DFT results

orthorhombic molybdenum boride (Mo3B4) (space group Immm)
functional: r2SCAN
calculated band gap: 0.00 eV

cubic LiTiPdIn intermetallic (space group F-43m)
functional: SevenNet-l3i5 (machine-learned potential)
energy of formation: -0.48 eV/atom

hexagonal InCu intermetallic (space group P63/mmc), P = 10 GPa
functional: PET-MAD-S 1.6 (machine-learned potential)
remark: without LO-TO splitting
top optical phonon: 288 cm-1

hexagonal Zr2CAs (space group P63/mmc), same cell size and shape as Ti2CAs
functional: PBEsol
phonon-limited resistivity at 300 K: 17.3 μΩ cm